Calculated properties

r2SCAN molecular dynamics gives a PKA on the P sublattice of GaP [F-43m] (struck atom bonded to 4 Ga, 18.8 eV transferred, single event, 144 atoms per cell, 0 K, initial momentum ~3° off [110] and 33° off the direction to a bonded atom, P lying 3.9 Å downrange at a lateral offset of 0.2 Å) a number of vacant Ga sites left of 0.00, a number of vacant P sites left of 1, a number of atoms left out of place (interstitial, shifted or on another element's site) of 2, a number of atoms that took a like atom's site of 0.00 and a final distance of the struck atom from its site of 4.8 Å.